[r2SCAN+rVV10] bare α-Al2O3(0001), ligand transfer O* + BBr3 → O-BBr2* + Br*, which hands Br to a top Al atom (originally bonded to 3 O), 1.37 nm² cell (remark: not checked against measurements): E_ads before reaction (negative = bound) = -2.45 eV, product energy with respect to the separated reactants = -3.32 eV
[HSE06-D3(BJ)//r2SCAN+rVV10 with a CCSD(T) cluster correction] β-Si3N4(0001) with 6.0 NH2 and 6.0 NH per nm², reaction N-H* + SiH3(NMe2) → N-SiH3* + HNMe2 (first ligand exchange), 1.50 nm² cell (remark: not checked against measurements): adsorption energy E_ads of the reactant (negative = exothermic) = -0.42 eV, ΔE_rxn (separated reactants → separated products) = -0.42 eV, reaction energy ΔE from non-interacting reactants to adsorbed products, desorption not included = -0.67 eV, gaseous product desorption energy = 0.25 eV
[HSE06-D3(BJ)//r2SCAN+rVV10 with a ωB97M-V cluster correction] Si0.5Ge0.5(100)-(2×1), with one H on each dimer atom, etch step (*Ge)2(*SiH)GeH + Cl2(g) → (*Ge)2GeHCl + *SiHCl (Cl2 breaking the Ge-Si dimer bond), 1.22 nm² cell (remark: not checked against measurements; one random arrangement of the alloy): E_ads before reaction (negative = bound) = -0.15 eV, product energy with respect to the separated reactants = -3.36 eV
[RPBE//r2SCAN+rVV10] 2×1-reconstructed clean Si(001), reaction SiH2Cl2(g) → SiHCl2* + H* (dissociative adsorption) at the two atoms of one dimer (bare Si and bare Si), 2.36 nm² cell (remark: not checked against measurements): E_ads before reaction (negative = bound) = 0.11 eV, E_rxn (product vs. separated reactants) = -1.65 eV
[HSE06-D3(BJ)//r2SCAN+rVV10] OH-terminated α-cristobalite SiO2(101) with 4.9 OH nm⁻² as single silanols, reaction O-H* + NbF5 → O-NbF4* + HF (first ligand exchange), 1.63 nm² cell (remark: not checked against measurements): adsorption energy E_ads of the reactant (negative = exothermic) = -1.19 eV, ΔE_rxn (separated reactants → separated products) = -0.22 eV, E_rxn at the preferred site among those considered (non-interacting reactants to non-interacting products) = -0.68 eV, reaction energy ΔE from non-interacting reactants to adsorbed products, desorption not included = -1.09 eV, gaseous product desorption energy = 0.87 eV
[ωB97M-V//r2SCAN+rVV10] AlN(10-10), with one OH on each top Al and one H on each top N, reaction O-H* + HfCl4 → O-HfCl3* + HCl (first ligand exchange), 0.93 nm² cell (remark: not checked against measurements): E_ads before reaction (negative = bound) = -2.60 eV
[ωB97M-V//r2SCAN+rVV10] H-precovered 4H-SiC(0001) surface with bilayer steps, bare only where the reaction needs open sites, reaction H(g) + Cl* → HCl(g) (abstraction by a radical) at a surface C atom at a step's edge, a neighbouring C bears H, 2.62 nm² cell (remark: not checked against measurements): E_ads before reaction (negative = bound) = 0.06 eV, ΔE_rxn from the separated reactants to the separated products = -1.24 eV, product-complex energy relative to the separated reactants (products adsorbed, not yet desorbed) = -1.43 eV, product desorption energy = 0.19 eV
[HSE06-D3(BJ)//r2SCAN+rVV10] clean Si(001)-(2×1) surface with a nearby Ga atom in the nearest equivalent top site without a bond to the reaction site, reaction Si2H6(g) → Si2H5* + H* (dissociative adsorption) at the two atoms of one dimer (bare Si and bare Si), 2.36 nm² cell (remark: not checked against measurements): E_ads before reaction (negative = bound) = -0.76 eV, E_rxn (product vs. separated reactants) = -2.74 eV
[HSE06-D3(BJ)//r2SCAN+rVV10] bare (-111) surface of monoclinic HfO2, etch step CH3Cl(g) → CH3 (on 1 O) + Cl (on 1 Hf) (CH3Cl breaking its C-Cl bond), 1.31 nm² cell (remark: not checked against measurements): E_ads before reaction (negative = bound) = -0.79 eV, product energy with respect to the separated reactants = -1.97 eV
[rev-vdW-DF2//r2SCAN+rVV10] pristine Ir(111) surface, etch step O2(g) → O (on 1 Ir) + O (on 3 Ir) (O2 breaking its O-O bond), 1.02 nm² cell (remark: not checked against measurements): E_ads before reaction (negative = bound) = -1.43 eV
[HSE06-D3(BJ)//r2SCAN+rVV10] bare InP (001) slab with a mixed-dimer 2×4 reconstruction, reaction Zn(CH3)2(g) → ZnCH3* + CH3* (dissociative adsorption; ZnCH3 goes to the P atom and CH3 to the In atom) at the two atoms of one dimer (bare In and bare P), 2.77 nm² cell (remark: not checked against measurements): E_ads before reaction (negative = bound) = -0.70 eV, E_rxn (product vs. separated reactants) = -1.29 eV
[RPBE//r2SCAN+rVV10] hydroxyl-covered β-Ga2O3(010) surface bearing 5.8 terminal and 5.8 bridging OH groups nm⁻², reaction OH* + MeSO3H → O3SMe* + H2O (surface group's replacement), 1.37 nm² cell (remark: not checked against measurements): E_ads before reaction (negative = bound) = 0.11 eV, ΔE_rxn from the separated reactants to the separated products = -0.28 eV, product-complex energy relative to the separated reactants (products adsorbed, not yet desorbed) = -0.38 eV, product desorption energy = 0.10 eV
[rev-vdW-DF2//r2SCAN+rVV10] 2×1-reconstructed clean Ge(001), reaction AsH3(g) → AsH2* + H* (dissociative adsorption) at the two atoms of one dimer (bare Ge and bare Ge), 2.56 nm² cell (remark: not checked against measurements): E_ads before reaction (negative = bound) = -0.62 eV, E_rxn (product vs. separated reactants) = -1.39 eV
[rev-vdW-DF2//r2SCAN+rVV10] Cl-terminated Ge(001)-(2×1), reaction H2(g) + Cl* → H* + HCl(g) (exchange with a surface group; the two bonds swap partners) at a surface Sn atom next to Ge, 2.56 nm² cell (remark: not checked against measurements): E_ads before reaction (negative = bound) = -0.03 eV, ΔE_rxn from the separated reactants to the separated products = 0.72 eV, product-complex energy relative to the separated reactants (products adsorbed, not yet desorbed) = 0.54 eV, product desorption energy = 0.18 eV
[r2SCAN+rVV10] (100) HfF4 surface, ligand transfer F* + AlCl(CH3)2 → Cl* + AlF(CH3)2, which hands Cl to a top Hf atom (originally bonded to 6 F), 1.52 nm² cell (remark: not checked against measurements): E_ads before reaction (negative = bound) = -1.85 eV, ΔE_rxn (separated reactants → separated products) = 0.02 eV, final-state energy before desorption, relative to the separated reactants = -1.81 eV, E_des of the gaseous product = 1.83 eV
[r2SCAN+rVV10] GaN(10-10) surface, no adsorbates or surface termination groups, reaction HfCl4 → HfCl3* + Cl* (dissociative adsorption), 0.99 nm² cell (remark: not checked against measurements): E_ads before reaction (negative = bound) = -3.96 eV, E_rxn (product vs. separated reactants) = -3.67 eV
[ωB97M-V//r2SCAN+rVV10] (110) MgF2 surface, ligand transfer F* + Hhfac → hfac* + HF, which hands hfac to a top Mg atom (originally bonded to 5 F), 1.58 nm² cell (remark: not checked against measurements): E_ads before reaction (negative = bound) = -1.54 eV, energy of reaction from isolated reactants to desorbed products, with the surface in its most stable structure found = -0.70 eV
[rev-vdW-DF2//r2SCAN+rVV10] 5-coordinated surface site of GaF3 (01-12), ligand transfer F* + SiCl4 → Cl* + SiFCl3, which hands Cl to a top Ga atom (originally bonded to 5 F), 2.01 nm² cell (remark: not checked against measurements): E_ads before reaction (negative = bound) = -0.54 eV, ΔE_rxn (separated reactants → separated products) = -0.55 eV, final-state energy before desorption, relative to the separated reactants = -0.79 eV, E_des of the gaseous product = 0.24 eV
[RPBE//r2SCAN+rVV10] fluorinated In2O3(111) surface of the bixbyite phase at a F coverage of 3.4 nm⁻², ligand transfer F* + SiCl2(CH3)2 → Cl* + SiFCl(CH3)2, which hands Cl to a top In atom (originally bonded to 3 O and 3 F), 1.78 nm² cell (remark: not checked against measurements): E_ads before reaction (negative = bound) = 0.37 eV, ΔE_rxn (separated reactants → separated products) = -0.59 eV, final-state energy before desorption, relative to the separated reactants = -0.31 eV, E_des of the gaseous product = -0.29 eV
[RPBE//r2SCAN+rVV10] MgO(100) at zero adsorbate coverage, ligand transfer O* + SF4 → O-SF3* + F*, which hands F to a top Mg atom (originally bonded to 5 O), 1.41 nm² cell (remark: not checked against measurements): E_ads before reaction (negative = bound) = -0.37 eV, product energy with respect to the separated reactants = -0.09 eV, ΔE_rxn (separated reactants → product, most favourable site found) = -0.27 eV